Computed values

According to HSE06 hybrid DFT, a Na$_{3}$NbSe$_{4}$(001) slab (#217) (film 11.0 angstroms in thickness) has a surface energy σ of 0.18 J/m2.